Cr at the coincidence interface of Ir(111) with O-terminated α-quartz SiO2(0001) (substituting on the most compressed Ir site, one solute atom per 0.83 nm², matched at 13:4 surface cells, rotated by 13.9°, SiO2 strained by -0.4% and -0.4%) was studied in r2SCAN (remark: not checked against measurements; an idealized interface, with no sites tried inside the SiO2; the partner has distorted), where its E_seg relative to a substitutional site in bulk Ir (negative if bound) equals -0.47 eV.
Within RPBE, Ag solute atom at the Σ3 (112) symmetric tilt grain boundary about [1-10] in fcc Ir (1 solute atom per 0.72 nm²) (remark: the same calculation in r2SCAN missed its lab check) is found to have a lowest segregation energy, referenced to a substitutional site in bulk Ir (negative values favour segregation) of -0.44 eV.
W segregant at the N-terminated Ir(111)/WC-type TaN(0001) coincidence interface (interfacial solute density of one atom per 1.02 nm², 16:13 surface cells in coincidence at 13.9°, TaN side strained by 2.7% and 2.7%) was studied in PBEsol (remark: not checked against measurements; an idealized interface, with no sites tried inside the TaN), where its lowest segregation energy, referenced to a substitutional site in bulk Ir (negative values favour segregation) equals -0.34 eV.
Si at the coincidence interface of Ir(111) with N-terminated wurtzite AlN(000-1) (one solute atom per 0.77 nm², matched at 4:3 surface cells, rotated by 30°, AlN strained by 1% and 1%) was studied in PBEsol (remark: not checked against measurements; an idealized interface, with no sites tried inside the AlN), where its lowest segregation energy, referenced to a substitutional site in bulk Ir (negative values favour segregation) equals -1.19 eV.